Computed values

Sr2MgAu4Si3 [P-4m2]
functional: BEEF-vdW
average DOS within approximately ±0.4 eV of the Fermi level: 0.388 states/eV per atom